When K3 Na1 O8 Se2 [C2/c] is calculated with r2SCAN, the distance to the next valence band is 0.00 eV.
We ran r2SCAN shifted to the HSE06 gap + spin-orbit coupling on At1 Br3 Tl4 [Cmmm] and found that its calculated onset above band gap is 0.20 eV, its onset of direct absorption at 10 per μm is 2.74 eV, its direct absorption at 589 nm is 1.7 per μm and its efficiency of an ideal solar cell 0.5 μm thick by direct absorption is 20.8 %.